PbBaZr₂O₆ (space group #123), -1% [100] uniaxial strain | hybrid DFT (HSE06) | theoretical Eg^dir: 4.778 eV
cubic CsGeCl3 (space group Pm-3m) | DFT (PBEsol) | theoretical Eg^dir: 0.592 eV
rutile SnO₂ (space group #136) | revPBE | theoretical Eg^dir: 0.690 eV; vs measured: band gap = 3.6 eV (bulk)
WMoO₆ (space group #99), -2% isotropic strain within the (001) plane | DFT (r2SCAN) | theoretical Eg^dir: 0.463 eV